amorphous InGaZnO4 of low density (5.24 g/cm³), In atom (neighbours O at 2.06, 2.12, 2.13, 2.24, 2.27 and 2.60 Å; nearest metal Ga at 3.11 Å; 4.0 Å from the defect) at an O vacancy holding one H (charge 0; as H on metal; the missing O was bonded to 2 Ga and 1 Zn; nearest metals Ga at 1.8 Å, Ga at 2.0 Å, Zn at 2.3 Å, In at 3.4 Å and In at 3.9 Å) | r2SCAN meta-GGA (remark: not checked against measurements; a learned potential made the glass; it may ionize in a larger cell; this method's Ga and In couplings were 30 to 70% too small in two measured radicals; the isotropic part lacks core polarization; this form is never the stable one in HSE06) | a_iso(¹¹⁵In): 81.9 MHz | principal value of A(¹¹⁵In) with the smallest magnitude: 80.9 MHz | principal ¹¹⁵In hyperfine coupling constant of intermediate magnitude: 81.2 MHz | largest-magnitude eigenvalue of the In-115 hyperfine matrix: 83.6 MHz